WSi2 (I4/mmm), isolated 0.68 nm thick (110) slab, slab of 3 atomic layers, ordered O adlayer (5.6 atoms/nm²) on the top surface, 300 K, transport along [1-10] by PBEsol on rescaled r²SCAN geometries (remark: not checked against measurements) => ballistic conductance per unit width for a Fermi level shift of -0.2 eV 6.18 G₀/nm, ballistic conductance per unit width for a Fermi level shift of -0.1 eV 6.84 G₀/nm, ballistic conductance per unit width for a Fermi level shift of +0.1 eV 4.53 G₀/nm, ballistic conductance per unit width for a Fermi level shift of +0.2 eV 3.69 G₀/nm